Calculated properties

Crystal & Symmetry & Case & Theory & Remark & Result \\
\hline
Hf2N2Se (100) & Immm, No. 71 & 12.4 Å film & r2SCAN+D3(BJ) & - & ionisation energy 4.13 eV \\
Zr4C3P & R-3m, No. 166 & neutral N at an interstitial site, 32-atom cell & r2SCAN & - & displacement d_max of the most displaced host atom 0.234 angstrom \\
CoYSb2 (100) & P4/nmm, No. 129 & 8.5 Å film & r2SCAN & - & workfunction 4.02 eV \\
SnWS2Se2 & Cm, No. 8 & ultrathin sheet, 3 layers & LDA & doubtful & workfunction 5.93 eV \\
Sn6Mn6Sc & P6/mmm, No. 191 & Ge atom occupying a Sn lattice site (site 3 of 3), 1 in 18 & PBEsol & - & energy of substitution 0.02 eV \\
ordered Cd0.8Zn0.2S0.2Se0.8 & R3m, No. 160 & neutral S antisite on the Se site (site 1 of 4), 30-atom cell & LC-ωPBE & - & computed widest band gap in the vicinity of the Fermi level 6.317 eV; computed E_LUMO − E_HOMO 6.317 eV \\
InSc2YC & P4/mmm, No. 123 & - & PET-OMAD-S (machine-learned potential) & - & volume 19.9 Å3/atom \\
LiSnBr3 & P21/m & (010) surface, 4.3 Å film & r2SCAN & - & E_vac − E_CBM 2.79 eV \\
InAg3Ba & - & thin (100)-oriented layer, about 8 Å thick, with Zn for the outermost Ag & PBEsol & - & workfunction 3.43 eV \\
AgAuInAlTe4 & C2 & - & HSE06 & - & computed energy band gap 0.66 eV \\
Zr6AgIn & Pm-3 & neutral In vacancy, 32-atom cell & HSE06 & - & DOS within ~0.4 eV of EF 0.812 states/eV per atom \\
RuCeAsO (101) & P4/nmm, No. 129 & 10.8 Å film & PBEsol+SOC & - & workfunction 2.92 eV \\
ordered PbSe0.5Te0.5 (100) & Pmn2_1, No. 31 & 11.4 Å film & HSE06 & - & surface energy γ 0.31 J m⁻² \\
In4Au3CuAgPd3 & P3m1, No. 156 & - & SevenNet-0 (machine-learned potential) & doubtful: the cell and its end members may not have kept one structure & formation energy referenced to the P3m1 phases of Pd3AgCu4In4 and Pd3AgAu4In4 -3.102 meV/atom \\
GaNiPt2 & P4/mmm, No. 123 & Pd atom occupying a Pt lattice site, 1 in 16 & LDA & doubtful: it includes the strain energy of another functional's geometry & energy of substitution 0.17 eV \\
LaPdAuAg & R3m & (11-20) surface, 9.2 Å film & HSE06 & - & workfunction 3.75 eV \\
ZrTi3Se8 & - & neutral Zr-on-Ti antisite in a sheet, 36-atom cell & r2SCAN & - & ionisation energy 5.48 eV \\
Ir4LaGe6 & - & thin (001)-oriented layer, about 9 Å thick (on the ordered crystal's own axes), with Si for the outermost Ge & rev-vdW-DF2 & - & workfunction 5.09 eV \\
SnInCu & P4/nmm, No. 129 & - & r2SCAN & - & formation enthalpy 0.00 eV atom⁻¹ \\
CuNiLaSi2 (100) & P4/nmm, No. 129 & 6.1 Å film & LDA & doubtful: it includes the strain energy of another functional's geometry & surface energy γ 1.73 J m⁻² \\
Ga4Ni4Ru3FeMn4 & P-43m, No. 215 & - & PBEsol & - & formation energy referenced to the F-43m phases of MnRuNiGa and MnFeNiGa -1.749 meV/atom; VRH shear modulus G 87.81 GPa; modulus of elasticity (Hill average) 231.2 GPa; frequency of the highest optical mode at Γ in the computed cell 285.5 cm⁻¹; VRH Poisson's ratio 0.316; longitudinal wave velocity of the polycrystalline aggregate 5.931 km s⁻¹ \\
Ga2CoHf6 & P-62m, No. 189 & Mo atom occupying a Hf lattice site (13-fold site), 5.56% Mo & PBEsol+DMFT & - & largest local d moment surviving at long times in the paramagnet 0.204 μ_B; largest instantaneous d-shell magnetic moment 1.840 μ_B \\
NiRh5Ir4 & P4/mmm, No. 123 & - & PBEsol & - & ΘD (elastic) 468.8 K \\
Rh2Mo & Cmcm, No. 63 & neutral Rh-site vacancy (next to 6 Mo and 6 Rh), 36-atom cell & HSE12 & - & DOS within ~0.4 eV of EF 0.511 states/eV per atom \\